First-principles data

r2SCAN+rVV10 run on a-SiO₂ with 4.1 F/nm², top Si atom (originally bonded to 3 O and 1 F) carrying 1 CH3 (the surface has 1 F fewer), 1.45 nm² surface cell (remark: one patch of a glass that a learned potential made) finished: QTAIM charge of the Si atom = 3.26 e, summed ligand Bader charge = -0.70 e, outward relaxation of the Si atom = 0.05 Å, minimum Si-surface bond length = 1.63 Å, no. of Si-surface bonds left = 3
r2SCAN meta-GGA run on zinc-blende AlAs, Si interstitial (remark: the guest may have taken a host atom's site) finished: silicon Bader net charge at a total defect charge of +4 = 1.15 e
r2SCAN+rVV10 run on gamma-InSe, Si substituting for Se, substitutional site 3a, coordination number 3 with In ligands, mean bond length at the site 2.65 Å finished: silicon Bader net charge at a total defect charge of -1 = -0.26 e
r2SCAN+rVV10 run on 2H-MoS₂ (P6₃/mmc), Si substituting for Mo finished: silicon Bader net charge at a total defect charge of -1 = 2.30 e, silicon Bader net charge at a total defect charge of -2 = 2.33 e
r2SCAN meta-GGA run on Ca1 F2 (Fm3̄m), Si substituting for Ca (remark: this charge state isn't settled) finished: silicon Bader net charge at a total defect charge of +2 = 3.43 e, silicon Bader net charge at a total defect charge of 0 = 1.79 e, silicon Bader net charge at a total defect charge of -1 = 1.02 e, silicon Bader net charge at a total defect charge of -3 = -0.50 e, silicon Bader net charge at a total defect charge of -4 = -1.14 e
r2SCAN meta-GGA run on rutile TiO2 (P42/mnm), Si on O's site finished: silicon Bader net charge at a total defect charge of +6 = 3.33 e
r2SCAN+rVV10 run on α-GeSe (Pnma), Si on Se's site finished: silicon Bader net charge at a total defect charge of 0 = 0.23 e, silicon Bader net charge at a total defect charge of -2 = -0.11 e
r2SCAN meta-GGA run on InAl7N8 (Cm), interstitial Si, an ordered alloy (remark: this charge state isn't settled) finished: silicon Bader net charge at a total defect charge of 0 = -0.05 e
r2SCAN meta-GGA run on C (Fd3̄m), Si at a substitutional site finished: silicon Bader net charge at a total defect charge of 0 = 3.08 e
r2SCAN meta-GGA run on Al3 N4 Y1 (Cm), Si substituting for Y, alloy with an ordered atomic arrangement finished: silicon Bader net charge at a total defect charge of +1 = 3.13 e
r2SCAN meta-GGA run on baddeleyite (ZrO₂), Si substituting for O, 4e site, 3 Zr + 1 O neighbors, mean distance 2.21 Å (remark: this charge state isn't settled) finished: silicon Bader net charge at a total defect charge of -4 = -1.42 e
r2SCAN meta-GGA run on wurtzite GaN (P6₃mc), Si substituting for Ga finished: silicon Bader net charge at a total defect charge of +1 = 3.15 e